First-principles data

Zr6C5 (C2/m) by DFT-r2SCAN -> energy of formation -0.97 eV per atom
Cu4YSi2 (P42/mnm) by DFT-r2SCAN -> energy of formation -0.40 eV per atom
UK2O4 (I4/mmm) by DFT-r2SCAN -> energy of formation -2.85 eV per atom [experiment: formation enthalpy -451.39 kcal/mol (298 K, solution-reaction calorimetry)]
In2Zn5Te8 (I-4m2) by r2SCAN+rVV10 -> energy of formation -0.49 eV per atom
Hg6Tl (P4/mmm) by r2SCAN+rVV10 -> energy of formation 0.02 eV per atom
SnSb3 (R3m) by r2SCAN+rVV10 -> energy of formation 0.02 eV per atom
GaNi4Y4 (C2/m) by DFT-r2SCAN -> energy of formation -0.46 eV per atom
V2GaO5 (P-1) by r2SCAN+U -> energy of formation -2.40 eV per atom